tetragonal TlGe<sub>2</sub>Sb in I-42d / HSE / mean atomic volume 30.0 A^3/atom
In3GaAlSb5 in R3m / HSE / mean atomic volume 32.7 A^3/atom
trigonal HfLi<sub>2</sub>Br<sub>6</sub> in P-31m / r2SCAN+D3(BJ) / mean atomic volume 26.6 A^3/atom
PdAg in Pmmn / PET-OMat-S (machine-learned potential) / mean atomic volume 16.5 A^3/atom
Ta4Rh3 in P6/mmm / GGA-PBEsol / mean atomic volume 15.9 A^3/atom
tetragonal HfMgN<sub>2</sub> in I-42d / MACE-MPA-0+D3(BJ) (machine-learned potential) / mean atomic volume 13.8 A^3/atom
tetragonal ordered Sr<sub>0.5</sub>Ca<sub>0.5</sub>O in I4<sub>1</sub>/amd / r2SCAN+D3(BJ)-ATM / mean atomic volume 15.4 A^3/atom
ZrMoSi6 in P4/mmm / MACE-MPA-0 (machine-learned potential) / mean atomic volume 14.6 A^3/atom